{"formula": "N3Ti2Zr(010)", "sg": "Immm, #71", "case": "film thickness 8.8 Å", "xc": "PBEsol", "N(E) within ~0.2 eV of EF [states/eV per atom]": 0.467}
{"formula": "CaF2-type platinum dialuminide(111)", "case": "film thickness 6.8 Å", "xc": "PBE", "N(E) within ~0.2 eV of EF [states/eV per atom]": 0.465}
{"formula": "ordered NiGe0.5Si0.5", "sg": "Pmc21, #26", "xc": "r²SCAN+rVV10", "N(E) within ~0.2 eV of EF [states/eV per atom]": 0.263}
{"formula": "Au2Pd(001)", "sg": "I4/mmm, #139", "case": "film thickness 18.1 Å", "xc": "PBE", "remark": "doubtful: the k-mesh, or the interpolation on it, may be too coarse", "N(E) within ~0.2 eV of EF [states/eV per atom]": 0.417}
{"formula": "NaCl-type thorium mononitride(001)", "case": "film thickness 5.1 Å", "xc": "PBEsol", "N(E) within ~0.2 eV of EF [states/eV per atom]": 1.286}
{"formula": "AuMg3(0001)", "sg": "P63/mmc, #194", "case": "film thickness 12.9 Å", "xc": "PBE", "N(E) within ~0.2 eV of EF [states/eV per atom]": 0.339}
{"formula": "HfSTe", "sg": "P3m1, #156", "case": "2D slab, 4 ML", "xc": "PBE", "N(E) within ~0.2 eV of EF [states/eV per atom]": 0.169}
{"formula": "Mg5Pb(10-10)", "sg": "P-62m, #189", "case": "film thickness 4.8 Å", "xc": "PBEsol", "remark": "doubtful", "N(E) within ~0.2 eV of EF [states/eV per atom]": 0.452}